Calculated properties

Co4Pd2PtMn2 (space group C2/m) / DFT-HSE06 / total magnetic moment per atom: 1.86 μB per atom
CoPTe (space group Pmn21), (100) surface, 9.0 Å film / BEEF-vdW (remark: doubtful: it includes the strain energy of another functional's geometry) / surface formation energy: 0.98 J/m²
delafossite ScAgO2 (space group R-3m), (11-20) surface, 6.4 Å film / optB88-vdW / valence band maximum below the vacuum level: 5.16 eV
monoclinic InPt2Y (space group #11), (010)-oriented surface, 4.4 Å slab / DFT-r2SCAN / mean nearest-neighbour (NN) spacing: 2.649 Å / film thickness (nucleus to nucleus): 2.369 Å / minimum nearest-neighbour distance: 2.624 Å
tetragonal CuGe4La2Mn3 (space group #115), Ge_Mn× defect (site 3 of 3), 30-atom simulation cell / DFT-r2SCAN / density of electronic states g(E) within roughly 0.4 eV on either side of the Fermi level: 0.406 states/eV per atom / spin polarization P close to the Fermi level: -29.22 % / M_tot per cell: 30.61 μ_B / maximum local spin moment: 3.987 μ_B
orthorhombic ordered Sn0.25Ge0.75 (space group #44), (010)-oriented surface, H-terminated 6.8 Å slab / DFT-HSE06 / EA: 4.10 eV
Zr2TiSn2Se10 (space group P3m1), Al substituting for Sn (site 1 of 2), 1 in 6 / PET-OMat-S+D3(BJ) (machine-learned potential) / energy of substitution: -0.57 eV
cubic Au4SnSr (space group #216), K_Sr defect, substitution level 1/4 / MACE-MPA-0 (machine-learned potential) / energy of substitution: 1.61 eV
ScPdP (space group Pnma), (001) surface, 11.2 Å film / TASK / E_vac − EF: 2.29 eV
cubic K2PRb (space group #225), S_P defect, substitution level 1/8 / r2SCAN+D3(BJ) (remark: doubtful) / M_tot per cell: 0.000 μ_B / maximum local spin moment: 0.000 μ_B
CsKPdH2 (space group I4mm), (110) surface, 9.0 Å film / MACE-MPA-0 (machine-learned potential) / surface formation energy: 0.22 J/m²
tetragonal Ag4AlLa5 (space group #123), Si_Al defect, substitution level 1/4 / DFT-r2SCAN / lattice parameter a: 3.788 Å / unit-cell parameter c: 19.22 Å / average distance from the dopant site to its 8 nearest neighbors: 3.194 Å / relative change in volume per atom: -0.584 %
cubic AuPtTi6 (space group #200), Pd_Au defect, substitution level 1/4 / SG4 / density of electronic states g(E) within roughly 0.4 eV on either side of the Fermi level: 1.218 states/eV per atom
monoclinic Ba3In2P4 (space group #15), Si_P defect (site 1 of 2), substitution level 1/16 / DFT-PBEsol / M_tot per cell: 0.928 μ_B / maximum local spin moment: 0.270 μ_B
tetragonal ordered Mg0.5Zn0.5Se (space group #122), (110)-oriented surface, 8.2 Å slab / DFT-HSE06 / calculated band gap: 3.36 eV
tetragonal AgAlHg2S4 (space group #121), Zn_Ag defect, substitution level 1/5 / DFT-PBEsol / energy of substitution: -0.35 eV